Computed values

When the gas-phase dissociative electron attachment e⁻ + Rh(NMe2)3 → Rh(NMe2)2⁻ + NMe2 is calculated with B2GP-PLYP-D3(BJ)//ωB97X-D3(BJ) (remark: not checked against measurements; a ground state's spin is unsure), the thermochemical threshold E_th(0 K) is 1.88 eV.
When As on Hf's site in monoclinic HfO2 [P21/c] (charge -2, spin 1/2, about C1 symmetry, nucleus: O with 2 Hf at 1.96 to 1.97 Å, 2.6 Å from the atom with the most spin) is calculated with HSE06 (remark: this charge is never the stable one), the principal component of A(¹⁷O) with the smallest absolute value is -26.4 MHz, the ¹⁷O HFC principal value A_ii (second largest in magnitude) is -26.6 MHz, the ¹⁷O principal hyperfine coupling constant (largest in magnitude) is -41.5 MHz and the core-polarization contribution to the ¹⁷O isotropic hyperfine coupling constant is 3.64 MHz.
When the reaction TiCpCl3* + Al(CH3)2Cl* → TiCpCl2* + Al(CH3)2Cl2* on Al-terminated γ-TiAl(110) is calculated with rev-vdW-DF2 (remark: this method missed its lab check; the program warned about an electronic state; a lower minimum lies just before the saddle; only an estimate, as no saddle converged; further bonds break past the saddle), the E_act vs. separately adsorbed reactants is 0.11 eV.
When Chevrel phase LiMo6Se8 [R-3] (r2SCAN structure) is calculated with HSE06, the ⟨v_F⟩ is 2.14 ×10⁵ m/s.
We ran one-shot HSE06 on r2SCAN+rVV10 orbitals and geometries on a free-standing GeO2(110) thin film (rutile, P42/mnm, 6 cation layers) (pristine surface) (remark: not checked against measurements; the k-mesh can miss a band edge) and found that its electron affinity (EA) based on the bulk conduction band edge, averaged over the top and bottom surfaces is 5.70 eV.
When the gas-phase dissociative electron attachment e⁻ + Cd(OH)2 → Cd(OH) + OH⁻ is calculated with ωB97M-V//ωB97X-D3(BJ) (remark: not checked against measurements), the thermochemical threshold E_th(0 K) is 1.82 eV.
When the gas-phase ion-pair formation e⁻ + ZrCpF → ZrCp⁺ + F⁻ + e⁻ is calculated with r2SCAN-D4//ωB97X-D3(BJ) (remark: not checked against measurements), the thermochemical threshold E_th(0 K) is 9.07 eV.
We ran r2SCAN on GaZnY [P63/mmc, #194] (DFT-r2SCAN optimised crystal structure) and found that its ρ₀λ product along a (constant mean free path approximation) is 17.7 ×10⁻¹⁶ Ω m², its (ρ₀λ)_c, constant mean free path is 27.6 ×10⁻¹⁶ Ω m² and its product of bulk resistivity and electron mean free path ρ_0λ (constant λ, conductivity averaged over directions) is 20.1 ×10⁻¹⁶ Ω m².
When polar Pca2₁ Hf0.5Zr0.5O2 with cation-site fractions of 6.25% Sc and 3.12% W (zero stress, one Zr15Hf14Sc2WO64 special quasirandom structure (SQS)) is calculated with LDA (remark: not checked against measurements), the mean high-frequency relative permittivity is 5.42.
When aqueous Si(SiH3)3-H (before any attack on the bond shown by the dash) is calculated with B3LYP-D4/C-PCM, the Si–H distance to the leaving group is 1.491 Å.
We ran r2SCAN-D4//ωB97X-D3(BJ) on the gas-phase dissociative ionization e⁻ + IrCl(CO) → IrCl⁺ + CO + 2 e⁻ (remark: not checked against measurements) and found that its thermochemical threshold E_th(0 K) is 12.00 eV.
We ran LAK + Boltzmann transport with a constant mean free path on CsCl-type ZnSc (DFT-r2SCAN optimised crystal structure) (remark: the same calculation in r2SCAN missed its lab check; the mean Hall coefficient's sign depends on the scattering that is assumed) and found that its ordinary Hall coefficient for ω_cτ ≪ 1 at 295 K (R_H < 0 for electrons) is 1.25 ×10⁻¹⁰ m³/C.